Calculated properties

* inward diffusion of B at the Si-terminated ZrSi2(021) surface, axes c < a < b, 1.6 B atoms/nm², from its most stable site on the surface to that up to 2.58 Å deep: rev-vdW-DF2 + harmonic transition-state theory (remark: not checked against measurements; the saddle leads to a state with a displaced host atom) log10 of the rate constant in s⁻¹ (200 °C) -0.3, log10 of the rate constant in s⁻¹ (300 °C) 2.1, log10 of the rate constant in s⁻¹ (400 °C) 3.8
* a-In–Ga–Zn–O with cation ratio In:Ga:Zn = 3:2:1, In atom (bonded to 6 O at 2.07 to 2.50 Å), undefected host, quenched structure no. 6: r²SCAN with semicore states (remark: such values missed their lab check, which had only other elements; a learned potential made the glass) quadrupole coupling C_Q of ¹¹⁵In -279 MHz
* monoclinic ZrO2 (space group #14), gallium–germanium defect pair (GaZr–GeZr), charge -3, atom: Ga with 6 O at 1.93 to 2.31 Å, part of the defect: HSE06 ΔSCF on r²SCAN geometries (remark: such values missed their lab check, which had only other elements) core-level Ga 2p binding-energy shift (relative to Ga on Zr's site at charge -1) -0.48 eV
* C2H4 on clean Ta-terminated θ-TaN(0001), molecular adsorption, coverage 1.12 nm⁻²: RPBE (remark: the same calculation in r2SCAN+rVV10 missed its lab check; the surface is metastable, as it has a lower form) adsorption energy (negative if bound) -1.72 eV
* transition state 2 along the aqueous H3PO4 pathway cleaving Zr-O in Zr(OSiH3)2(OH)-OSiH3, a cluster representing a silicate of Zr, 3 further explicit waters, etchant at 1 mol/L, a path on which the metal first binds the new group; at this point: H transfer: B3LYP-D4/C-PCM Zr-O distance (bond to the leaving group) 2.246 Å, magnitude of the imaginary frequency 752 cm-1
* clean wz-ZnO(10-10) surface, ordered monolayer of the alcohol C8H18O (R-OH → RO* + H*, R = octyl, H* on a surface anion), Γ = 4.47 molecules nm⁻², 3/cell: optB88-vdW on rev-vdW-DF2 geometries (remark: this kind of calculation missed its lab check; such changes were mostly too negative; protons moved, so the layer isn't quite the equation's product) change in work function on coating (the step in the vacuum level, with no band bending) -1.00 eV
* m-ZrO2 (001) slab in vacuum (P21/c, 6 cation layers), 2×1 supercell, non-passivated, 1 Zn_Zr and 1 V_O in each 54 Å² cell, dopants placed in the outermost cation layer: one-shot HSE06 on r²SCAN+rVV10 orbitals and geometries (remark: the same calculation in r2SCAN+rVV10 missed its lab check; the doped film is only metastable with the dopants in the middle) segregation energy from the film's middle (negative if favorable) -1.733 eV per Zn
* Si(111):H with one H on every top-layer Si atom, after uptake of 1.7 HCl per nm², removal of one surface atom as SiCl2(g), 1.15 nm² slab cell: r²SCAN+rVV10 (remark: not checked against measurements; a rebuilt layer, which a real surface needn't reach; an upper bound) removal energy (at the easiest site found, with any ligands taken from the surface) 1.96 eV
* O vacancy with added H near the amorphous Al2O3/amorphous InGaZnO4 interface, within non-crystalline Al2O3, 0.4 Å from interface no. 2: DFT-HSE06 (remark: one site in one model; the defect moves or rebonds away from this site; an unsure charge correction; a lower structure may be missing; the passivant doesn't stay bonded at the defect; includes a wider rearrangement of the stack; not checked against measurements) binding energy (positive if bound) relative to a free H atom (charge +2 before and after) 0.56 eV
* gaseous FeCl2, name: iron dichloride: G0W0@ωB97X-D3(BJ)//ωB97X-D3(BJ) (remark: not checked against measurements) binding energy of occupied level 13 (counted from the highest, with levels of like energy grouped) 24.6 eV, binding energy of occupied level 14 (counted from the highest, with levels of like energy grouped) 24.9 eV
* a single Ti adatom on Ag(100): transition-state theory on r²SCAN+rVV10 (remark: this method missed its lab check on barriers; the prefactor is assumed, and may be tenfold off) rate per path of exchange with a surface atom (25 °C) 1400 s⁻¹, rate per path of exchange with a surface atom (100 °C) 110000 s⁻¹, rate per path of exchange with a surface atom (250 °C) 1.7e+07 s⁻¹, rate per path of exchange with a surface atom (400 °C) 2.9e+08 s⁻¹
* gas-phase dissociative ionization e⁻ + Sc(NH2)(NEtMe)2 → Sc(NH2)(NEtMe)⁺ (rearranged) + NEtMe + 2 e⁻: PBE0-D3(BJ)//ωB97X-D3(BJ) (remark: not checked against measurements) thermochemical threshold energy at 0 K 8.81 eV
* sinoite (Si2N2O), phosphorus–phosphorus defect pair (PSi–PSi), charge +1, spin 1/2, about C1 symmetry, nucleus: P with 1 O at 1.50 Å and 3 N at 1.66 Å, part of the defect, 3.44 Å from the atom with the most spin: r²SCAN on HSE06 geometries (remark: this charge is never the stable one; the isotropic part lacks core polarization) isotropic ³¹P hyperfine coupling a 54.5 MHz, axial ³¹P hyperfine coupling b (A∥ = a + 2b) 10.4 MHz
* ligand redistribution BBr3(g) + TiCl4(g) → BBr2Cl(g) + TiBrCl3(g): transition-state theory with Eckart tunneling on r²SCAN-D4//ωB97X-D3(BJ) (remark: not checked against measurements) log10 of the rate constant in cm³ molecule⁻¹ s⁻¹ (100 °C, high-pressure limit) -20.0, log10 of the rate constant in cm³ molecule⁻¹ s⁻¹ (200 °C, high-pressure limit) -18.9, log10 of the rate constant in cm³ molecule⁻¹ s⁻¹ (300 °C, high-pressure limit) -18.2, log10 of the rate constant in cm³ molecule⁻¹ s⁻¹ (400 °C, high-pressure limit) -17.6
* thermally activated (plasma-free) ALD of Mo5Si3 on Mo5Si3(110) with Si termination, half-cycles in the order Mo(CO)6, SiH3N(CH3)2, doses: 10 Pa for 2 s then 100 Pa for 10 s, with 5 s purges: a mean-field microkinetic model on r²SCAN+rVV10//rev-vdW-DF2 (worse than guessing on published processes) (remark: this model missed its lab check; growth from the precursor alone may be false; the model has no sink for the precursor's carbon, so any that stays limits growth; saturation is unsure, as dense layers rebuild the surface; no growth of Mo5Si3, with solid SiC favoured; that may be false, as this functional puts deposition too far uphill) net Mo growth per cycle (400 °C) 0.00 atoms/nm², net Si growth per cycle (400 °C) 0.00 atoms/nm²
* bare Rh(111) slab, Si atom (in C2H6Si; bonded to 2 C, and to 3 Rh of the surface) of the adsorbed product of the step SiMe3* → SiMe2* + Me* (earlier: SiMe3(NMe2) dissociates at its bond to NMe2), areal coverage of 1.01 per square nanometer: r²SCAN ΔSCF on r²SCAN+rVV10 geometries (remark: its lab check passed, but had no case like this; the product may have lower forms) core-level Si 2p3/2 binding energy (from the Fermi level, calibrated to one measured line) 99.10 eV
* gaseous Sb(OH)3, name: trihydroxoantimony: G0W0@ωB97X-D3(BJ)//ωB97X-D3(BJ) binding energy of occupied level 1 (counted from the highest, with levels of like energy grouped) 10.6 eV
* corundum (Al2O3), gallium–hydrogen defect pair (Ga_Al–H_i), spin magnetic moments of 1 and 0 μB in charge states -2 and -3, respectively, metastable in charge state -2: DFT-r2SCAN (remark: it has rearranged away from the named sites; the pair isn't bound at some charges) mass-weighted displacement ΔQ between the charge states (-2/-3) 2.02 amu^½ Å, largest displacement of an atom between the charge states (-2/-3) 0.25 Å
* amorphous In-Ga-Zn oxide (In:Ga:Zn = 1:4:1), O atom (neighbours Ga at 1.85 Å (which has 4 O), Ga at 1.90 Å (5 O), In at 2.12 Å (6 O); 3.77 Å from the defect) at an O vacancy (charge +2; the missing O was bonded to 2 Ga and 1 Zn; nearest metals Zn at 2.0 Å, Ga at 2.4 Å, Ga at 3.0 Å, Zn at 3.5 Å and In at 3.6 Å): r²SCAN ΔSCF (remark: not checked against measurements; a learned potential made the glass; without the cell's charged background, about 0.2 eV higher per unit of positive charge) core-level O 1s binding-energy shift (relative to its element's mean in the defect-free film) -0.47 eV
* gas-phase reaction Ru(cod)(CO)2 + CH3OH → RuH(CH3O)(cod)(CO)2, cod: 1,5-cyclooctadiene: ωB97X-D3(BJ) activation entropy at 298 K and 1 bar (from separated reactants, singlet path) -184.3 J/(mol K), zero-point contribution to the activation enthalpy (from separated reactants, singlet path) -4.6 kJ/mol
* 3C-SiC, boron–vacancy defect pair (BSi–VC), 3C polytype, charge +1, C3v symmetry, atom: the defect's B, with 3 C as neighbours: DFT-r2SCAN single-atom (Einstein) wavenumber (stiffest axis, with all other atoms held) 748 cm-1, single-atom (Einstein) wavenumber (middle axis, with all other atoms held) 746 cm-1, single-atom (Einstein) wavenumber (softest axis, with all other atoms held) 605 cm-1
* cubic Y2O3 (space group Ia-3), Fe on Y's site, charge +1, spin 2, on the Y site with 6 O at a mean 2.28 Å, about Ci symmetry, nucleus: Y with 6 O at 2.22 to 2.39 Å, 3.43 Å from the atom with the most spin, mean of 2 alike: PBEsol on HSE06 geometries (remark: hardly checked against measurements for such a metal; the isotropic part lacks core polarization) isotropic ⁸⁹Y hyperfine coupling a -2.17 MHz, axial ⁸⁹Y hyperfine coupling b (A∥ = a + 2b) -0.35 MHz
* bond scission in adsorbed AlH(N(CH3)3) giving the adsorbates Al(N(CH3)3) and H on RuAl(110) with mixed Al/Ru termination: r²SCAN+rVV10//rev-vdW-DF2 (remark: the same calculation in rev-vdW-DF2 missed its lab check; the slab's lower magnetic state isn't used) activation barrier from the adsorbed reactant 0.05 eV
* bare hexagonal La2O3(0001), surface O atom (bonded to O and 4 La; 2.2 Å below the adsorbate-free surface's top heavy atom) beside reacted F2 (split into 2 × F (on La)), coverage 0.83 per nm²: HSE06 ΔSCF on r²SCAN+rVV10 geometries (remark: its lab check passed, but had no case like this; other products may be lower; a little less sure, as it converged slowly) core-level O 1s binding energy (from the vacuum level of the adsorbate-free surface, calibrated to one measured line) 536.25 eV